Calculated properties

Task: estimate the ωB97M-V//r2SCAN+rVV10 with a CCSD(T) cluster correction result for the reaction Si-H* + AlCl3 → Si-AlCl2* + HCl (ligand exchange on a hydrogen-ended surface) on Si0.5Ge0.5(100)(2×1)-H with all dimer atoms singly H-terminated (1.22 nm² cell) (remark: not checked against measurements; one random arrangement of the alloy).
Answer: adsorption energy before reaction (negative if bound) -0.81 eV, reaction energy (from the separated reactants to the separated products) 0.92 eV, reaction energy (from the separated reactants to the adsorbed products, before desorption) 0.58 eV and desorption energy of the gaseous product 0.34 eV

Q: What does rev-vdW-DF2 give for the band of the rock of CH2 bonded to C and Ru (mixed with the wag of CH2 bonded to C and Ru; one mode per cell) at the reacting site after the step O-H* + Ru(EtCp)(dmpd) → O-Ru(dmpd)* + EtCpH (dmpd = 2,4-dimethylpentadienyl) on low-cristobalite SiO2(101) (single-silanol coverage: 4.9 nm⁻²) (1.6 nm² cell) (remark: such values missed their lab check in r2SCAN+rVV10; the product may have lower forms)?
A: The harmonic wavenumber is 994 cm-1.

Q: What does r2SCAN ΔSCF on r2SCAN+rVV10 geometries give for an N atom (in C4H13N2Si; bonded to 2 C and Si, and to Hf of the surface; one of 2 alike) of the adsorbed product of the step SiH(NMe2)3 → SiH(NMe2)2* + NMe2* on clean monoclinic HfO2(-111) slab (coverage 0.76 per nm²) (remark: its lab check passed, but had no case like this; the product may have lower forms)?
A: The core-level N 1s binding energy (from the vacuum level of the adsorbate-free surface, calibrated to one measured line) is 404.95 eV.

Task: estimate the DFT-PBEsol result for the band of the Si-N stretch of NH2 bonded to Si (2 modes per cell) at the reacting site before the step N-H* + SiMe2(NMe2)2 → N-SiMe(NMe2)2* + CH4 on NH2/NH-terminated β-Si3N4(0001) (6.0 NH2 nm⁻², 6.0 NH nm⁻²) (1.5 nm² cell) (remark: such values missed their lab check in r2SCAN+rVV10).
Answer: harmonic wavenumber (intensity-weighted mean) 826 cm-1

Task: estimate the PBE0-D3(BJ) on r2SCAN+rVV10 geometries result for the reaction Si-Si + HBr → Si-Br + H-Si of one molecule with one Si-Si bond in amorphous hydrogenated silicon with 10 at.% hydrogen content (simulated as H12Si108) (at one 2.43 Å bond picked for a low product, with the attacked Si bonded to 4 Si, and the leaving Si to 4 Si at angles of 62°, 91° and 119° to the bond) (remark: a learned potential made the glass).
Answer: theoretical gap of the cell at Γ (before the molecule comes) 2.23 eV

Task: estimate the rev-vdW-DF2 result for a 4-atom antimony cluster supported on hydroxylated α-Al2O3(0001) bearing 15.3 bridging OH per square nanometre (lowest form found, unreacted with the surface) (remark: the same calculation in r2SCAN+rVV10 missed its lab check).
Answer: binding energy per atom against isolated adatoms (positive if bound) 1.96 eV, energy to detach one atom as an isolated adatom 3.09 eV, binding energy per atom against free atoms (positive if bound) 2.57 eV and energy to split into adsorbed clusters of 2 and 2 atoms 2.56 eV

Q: What does rev-vdW-DF2//r2SCAN+rVV10 give for the removal of one surface atom as IrF(g) on Ir(111) carrying 0.25 ML fcc-site O in a (2×2) overlayer, with 3.9 F atoms per nm² adsorbed (1.02 nm² cell) (remark: not checked against measurements; an upper bound)?
A: The removal energy (at the easiest site found, with any ligands taken from the surface) is 7.80 eV.

Task: estimate the DFT-r2SCAN result for an O atom (of a hydroxyl; neighbours Ga at 1.90 Å (which has 4 O), Ga at 1.95 Å (5 O); H at 1.002 Å; 1.0 Å from the defect) at interstitial H (charge +1; as a hydroxyl; nearest metals Ga at 2.2 Å, Ga at 2.4 Å, Ga at 2.5 Å, In at 2.9 Å and Ga at 3.3 Å) in indium gallium oxide (amorphous, 1 In per 2 Ga) (remark: not checked against measurements; a learned potential made the glass; without the cell's charged background, about 0.2 eV higher per unit of positive charge; with the core hole its sign may differ).
Answer: initial-state O 1s binding-energy shift (relative to its element's mean in the defect-free film) 0.75 eV and initial-state O 1s binding-energy shift (relative to the same atom without the defect) 0.86 eV

Q: What does RPBE on rescaled rev-vdW-DF2 geometries give for O penetration into NiAl(110) (Al/Ni termination) (the most weakly bound atom of an adsorbed layer of 5.7 O atoms/nm² (4 per cell), with the others left on the surface, from its most stable site up to 2.15 Å deep to that 2.15 to 4.3 Å deep) (remark: not checked against measurements; not the effective barrier, as the route passes a lower minimum that would trap the atom)?
A: The energy of the saddle point relative to the starting site (without zero-point energy) is 1.05 eV.

Q: What does HSE06 on r2SCAN geometries give for an In atom (bonded to 6 O; 3.30 Å from the defect) at interstitial H (charge +1; as a hydroxyl; nearest metals In at 2.6 Å, In at 2.7 Å, In at 2.7 Å, Zn at 2.8 Å and In at 2.9 Å) in indium zinc oxide (amorphous, 2 In per 1 Zn) (remark: such values missed their lab check, which had only other elements; a learned potential made the glass; includes a lasting rearrangement of the glass)?
A: The quadrupole coupling C_Q of ¹¹⁵In is 192 MHz.

Q: What does r2SCAN on r2SCAN+rVV10 geometries give for a C atom (bonded to 3 H and N; C-N 1.46 Å; one of 5 alike) of intact adsorbed HfCp(NMe2)3 on bare bixbyite In2O3(111) (coverage 0.56 per nm²) (remark: at best metastable, as a reacted form is lower)?
A: The Bader charge of C (ground state) is 0.37 e, the Bader charge of C (with the core hole, counting its charge) is -0.79 e, the adsorbate's gain of Bader electrons with the core hole (which overstates the charge transfer) is 0.15 and the range of the initial-state C 1s shifts over the like atoms (highest less lowest) is 0.64 eV.

Task: estimate the G0W0@ωB97X-D3(BJ)//ωB97X-D3(BJ) result for gaseous Al(CH2tBu)Cl2 (name: dichloro(neopentyl)aluminium) (remark: not checked against measurements).
Answer: binding energy of occupied level 14 (counted from the highest, with levels of like energy grouped) 16.0 eV, binding energy of occupied level 15 (counted from the highest, with levels of like energy grouped) 18.2 eV, binding energy of occupied level 16 (counted from the highest, with levels of like energy grouped) 22.0 eV, binding energy of occupied level 17 (counted from the highest, with levels of like energy grouped) 22.7 eV, binding energy of occupied level 18 (counted from the highest, with levels of like energy grouped) 24.8 eV and binding energy of occupied level 19 (counted from the highest, with levels of like energy grouped) 26.1 eV

Task: estimate the DFT-r2SCAN result for a Zn atom (neighbours O at 1.93, 1.98, 2.02 and 2.04 Å; nearest metal Zn at 2.91 Å; 2.23 Å from the defect) at interstitial H (charge +1; as a hydroxyl; nearest metals Zn at 2.2 Å, Zn at 2.5 Å, In at 2.7 Å, In at 2.8 Å and Zn at 2.8 Å) in indium zinc oxide (amorphous, 1 In per 3 Zn) (remark: such values missed their lab check; a learned potential made the glass).
Answer: quadrupole coupling C_Q of ⁶⁷Zn 16.3 MHz and field-gradient asymmetry η 0.40

Task: estimate the DFT-r2SCAN result for an O atom (bonded to 2 Ga and 1 Zn; 3.52 Å from the defect) at an O vacancy holding one H (charge -1; as H on metal; the missing O was bonded to 2 Ga and 1 Zn; nearest metals Ga at 1.6 Å, Zn at 1.8 Å, Ga at 3.1 Å, Zn at 3.4 Å and Ga at 3.5 Å) in gallium zinc oxide (amorphous, 2 Ga per 1 Zn) (remark: not checked against measurements; a learned potential made the glass; metals trap two of the electrons; without the cell's charged background, about 0.2 eV higher per unit of positive charge; with the core hole its sign may differ).
Answer: initial-state O 1s binding-energy shift (relative to its element's mean in the defect-free film) -0.25 eV and initial-state O 1s binding-energy shift (relative to the same atom without the defect) 0.20 eV

Q: What does DFT-HSE06 give for a sulfur substitutional on nitrogen next to a sulfur substitutional on nitrogen (S_N–S_N) in AlN (charge -1, spin 1/2, about Cs symmetry, nucleus: Al with 4 N at 1.89 to 1.91 Å, 2.64 Å from the atom with the most spin, mean of 2 alike)?
A: The quadrupole coupling eQVzz/h of ²⁷Al is 1.34 MHz, the field-gradient asymmetry η is 0.69, the net spin on the atom (in its Voronoi cell) is 0.113 electrons, the net s spin on the atom (in its PAW sphere) is 0.001 electrons, the net p spin on the atom (in its PAW sphere) is 0.017 electrons and the net d spin on the atom (in its PAW sphere) is 0.015 electrons.

Task: estimate the DD-r2SCAN result for a gallium-site vacancy (V_Ga) in GaP (net spin 2 μB at charge -1 and 1 μB at charge -2) (remark: such values missed their lab check).
Answer: relaxation energy (charge -1, from the geometry of charge -2) 0.19 eV, Huang Rhys factor (charge -1, from the geometry of charge -2) 11, effective phonon energy (charge -1, along the -1/-2 configuration coordinate) 15 meV, relaxation energy (charge -2, from the geometry of charge -1) 0.23 eV, Huang Rhys factor (charge -2, from the geometry of charge -1) 13 and effective phonon energy (charge -2, along the -1/-2 configuration coordinate) 17 meV

Q: What does RPBE at r2SCAN's lattice give for S on C's site next to interstitial H in C (Fd-3m) (charge 0, Cs symmetry, local vibrational mode: the 2nd highest of 3, a bend or wag of H across its bond to S)?
A: The harmonic wavenumber is 1978 cm-1.

Q: What does harmonic transition-state theory on r2SCAN+rVV10//rev-vdW-DF2 give for Al(CH3CH(CH2)CH3)2(EtCp)_ads → Al(CH3CH(CH2)CH3)(EtCp)_ads + CH3CH(CH2)CH3_ads on the Al/Ru-terminated RuAl (110) surface (remark: the same calculation in rev-vdW-DF2 missed its lab check on barriers; an adsorbate's ring lies on the surface, and has nearly left its metal; the slab's lower magnetic state isn't used)?
A: The log10 of the forward rate constant in s⁻¹ (200 °C) is 9.2, the log10 of the forward rate constant in s⁻¹ (300 °C) is 10.0, the log10 of the forward rate constant in s⁻¹ (400 °C) is 10.5 and the log10 of the backward rate constant in s⁻¹ (300 °C, per site at unit coverages) is 7.0.

Q: What does ωB97M-V/SMD//B3LYP-D4 with no outer waters give for [WO2(C2HO4)(C2O4)(H2O)]⁻(aq) (distorted octahedral, singlet, ligand bound by 3 carboxyl O, protonated at carboxyl O; ligand, in any protonation state: oxalate)?
A: The HOMO energy is -10.355 eV, the LUMO energy (may be a diffuse state) is -0.151 eV, the continuum solvation energy is -254.3 kJ/mol and the dipole moment (about the center of mass) is 11.20 D.

Q: What does harmonic transition-state theory on rev-vdW-DF2 give for the reaction ScCp2* + AlH(CH3)2Cl* → Sc(CH3)Cp2* + AlH(CH3)Cl* on Al/Sc-terminated Al3Sc(111) (remark: this method missed its lab check on barriers; an adsorbate's ring lies on the surface, and has nearly left its metal; only an estimate, as no saddle converged)?
A: The log10 of the backward rate constant in s⁻¹ (300 °C, per site at unit coverages) is 5.0.

Task: estimate the rev-vdW-DF2 result for HCOOH* on Pt(111).
Answer: shortest bond from adsorbate O to surface Pt 2.21 Å, longest O-C bond length within the adsorbate 1.30 Å, C-H bond length within the adsorbate 1.10 Å and O-H bond length within the adsorbate 1.02 Å

Q: What does r2SCAN on r2SCAN+rVV10 geometries give for a (0001) slab in vacuum with 7 cation layers cleaved from bulk wurtzite ZnO (space group P6_3mc) (2×2 cell, with 2 × (OH⁻ added on the positive face and H⁺ added on the negative face), doped with 1 Mg for Zn per 36 Å² cell, dopants in the outermost cation layer at the polarization's positive face) (remark: not checked against measurements)?
A: The solution energy (taking up rock-salt MgO and giving off wurtzite ZnO) is -0.060 eV per Mg.

Task: estimate the HSE06 on r2SCAN+rVV10 geometries result for Zn0.67Mg0.33O in the wurtzite structure with 4.17% of its O atoms removed without charge compensation (stress-free, one quasi-random Zn32Mg16O46 cell) (remark: this method missed its lab check).
Answer: theoretical band gap (counting any defect levels) 3.2 eV

Q: What does DFT-r2SCAN give for an O atom (bonded to 2 Ga and 1 Zn; 3.99 Å from the defect) at an O vacancy with one H 2.6 Å away (charge -1; as H on metal; the missing O was bonded to 1 In and 2 Ga; the metals nearest to the vacant site are Ga at 1.4 Å, In at 1.9 Å, Ga at 2.1 Å, Zn at 3.1 Å and Ga at 3.4 Å) in amorphous phase of In-Ga-Zn-O with 1:4:1 cation stoichiometry (remark: such values missed their lab check; a learned potential made the glass; metals trap two of the electrons, and in HSE06 such forms are almost never as stable as charge +1)?
A: The quadrupole coupling C_Q of ¹⁷O is 5.54 MHz and the field-gradient asymmetry η is 0.73.

Task: estimate the HSE06 ΔSCF on r2SCAN geometries result for C on O's site next to Ca on Zr's site in monoclinic ZrO2 (P21/c) (charge -2, on the O site with 3 Zr at 2.05 to 2.16 Å, atom: C with 1 O at 1.54 Å and 3 Zr at 2.18 to 2.38 Å, part of the defect) (remark: such values missed their lab check).
Answer: core-level C 1s binding-energy shift (relative to interstitial C at charge +4) -10.30 eV

Q: What does rev-vdW-DF2 give for the band of the C-H stretch of CH3 bonded to Al and Mo (the higher in wavenumber of 2 such; one mode per cell) at the reacting site after the step AlHMe2 → AlMe2* + H* on clean Mo(110) surface (1.1 nm² cell) (remark: such values missed their lab check in r2SCAN+rVV10; the product may have lower forms)?
A: The harmonic wavenumber is 2933 cm-1.

Q: What does DFT-r2SCAN give for a vacant Si site near the boundary between Si2N2O and a Si(001) substrate (2.3 Å into the Si from interface 1, at a site bonded to 4 Si) (remark: one site in one model; one charge is only metastable; a nearby site is lower; a lower state of another sort isn't counted; includes a wider rearrangement of the stack; not converged with the cell's size; the same calculation in HSE06 missed its lab check)?
A: The transition level above valence band of Si (+2/+1) is -0.15 eV and the transition level above valence band of Si (0/-2) is 1.09 eV.

Q: What does rev-vdW-DF2 give for (CH3)3CNH2 adsorbed on the (0001) surface of Ru precovered with 1.9 chd per nm² (1.59 nm² cell, chd: 1,3-cyclohexadiene)?
A: The net Bader charge on the adsorbate is 0.06 e, the work function change on adsorption is -0.32 eV and the highest harmonic wavenumber of the adsorbate is 3316 cm-1.

Q: What does HISS give for tin on a lattice site next to zinc on a lattice site (Sn_Si–Zn_Si) in Si (net spin 0 μB at charge 0 and 1 μB at charge -1) (remark: this method missed its lab check)?
A: The transition level above valence band (0/-1) is 0.56 eV and the transition level below conduction band (0/-1) is 0.86 eV.

Task: estimate the harmonic transition-state theory on r2SCAN+rVV10//rev-vdW-DF2 result for TaF5(ads) → TaF4(ads) + F(ads) on Al-terminated Al3Ta(110), CH3-precovered at 7.2 nm⁻² (1.4 nm² cell) (remark: the same calculation in rev-vdW-DF2 missed its lab check on clean surfaces' barriers; an adsorbed state may be short-lived; the layer has a lower arrangement that the search missed; the saddle has no imaginary mode on a rigid slab; the layer rearranges into a lower form than its reference; may be too fast, as any rise to the separated fragments isn't counted).
Answer: log10 of the forward rate constant in s⁻¹ (200 °C) 9.9, log10 of the forward rate constant in s⁻¹ (300 °C) 10.4 and log10 of the forward rate constant in s⁻¹ (400 °C) 10.8

Q: What does DD-PBE0 on r2SCAN geometries give for iridium interstitial in amorphous Ga2O3 (mean over cells' lowest sites) (remark: not checked against measurements; a learned potential made the glass; charge or spin leaves the guest in some cells; an electronic state is unsure; this method may prefer other sites)?
A: The transition level above valence band (+1/-1) is 4.33 eV.

Q: What does r2SCAN+rVV10//rev-vdW-DF2 give for the reaction ZrCpCl3* + Al(CH3)3* → Al(CH3)3Cl* + ZrCpCl2* on Al-terminated D023-ZrAl3(110) (remark: this method puts whole depositions too far uphill)?
A: The reaction energy (each species adsorbed separately) is 0.31 eV.